Simulation summary

Compound, Space group, System, Functional, Result
Ag4Cu3, C2/m, "(001) surface, 22.6 Å film", EAM (force field), surface formation energy 1.00 J/m^2
In8P3Sb5, P4mm, "S substituting for P (site 1 of 3), 1 in 6", r2SCAN, DOS within ~0.4 eV of E_F 0.359 states/eV per atom
orthorhombic Ag2GePbS4, Ama2, "neutral silver-on-germanium antisite defect (Ag_Ge), relative to the pure elements, supercell of 32 atoms", r2SCAN, formation energy 3.41 eV
monoclinic Fr2Te3Zn2, C2/m, -, HSE06, theoretical minimum direct energy gap 1.371 eV
orthorhombic Al6Co5Ru, Cmmm, "(010) face, film thickness 18.1 Å", HSE06, DOS within ~0.2 eV of E_F 0.225 states/eV per atom
V, Im-3m, -, r2SCAN, DOS within ~0.4 eV of E_F 1.609 states/eV per atom
rhombohedral Au3Pt2, R-3m, -, PBEsol, DOS within ~0.2 eV of E_F 0.452 states/eV per atom
monoclinic Co3In2O8, C2/m, "(110) face, film thickness 9.9 Å", HSE06, largest atomic spin magnetic moment 2.252 μB
trigonal AgAl, P3m1, "gold at the silver position (Au_Ag) (site 3 of 3), 16.7% Au-doped", PBEsol, DOS within ~0.4 eV of E_F 0.332 states/eV per atom
orthorhombic CoCu2Ni3, Pmn2_1, -, EAM (force field), softest optical mode frequency at q = 0 (negative if unstable) 61.77 cm⁻¹
tetragonal rubidium hexaiodopalladate(IV) (Rb2PdI6), I4/m, "neutral iodine monovacancy (V_I) (5-fold site), 36-atom host supercell", optB86b-vdW, cell spin magnetic moment 0.938 μB; largest atomic spin magnetic moment 0.284 μB
tetragonal Cu2GeP2SiZr2, P-4m2, "neutral interstitial zirconium (Zr_i), relative to the pure elements, supercell of 32 atoms", r2SCAN, formation energy 4.99 eV
orthorhombic SeSr3Te2, Immm, "(001) face, film thickness 13.8 Å", HSEsol, CBM depth below vacuum 2.64 eV
Ca2FeWO6, R3, "Nb substituting for W, 1 in 4", SOGGA, DOS within ~0.4 eV of E_F 0.278 states/eV per atom; degree of spin polarisation around E_F -99.50 %; cell spin magnetic moment 17 μB; largest atomic spin magnetic moment 3.704 μB
PuBr3-type neodymium tribromide, -, "2D form, thickness 1 layer", HSE03, CBM depth below vacuum 4.98 eV
cubic magnesium orthogermanate (Mg2GeO4), Fd-3m, "iron at the magnesium position (Fe_Mg), on 1 of 16 sublattice sites", r2SCAN, theoretical electronic gap between occupied and empty levels 1.015 eV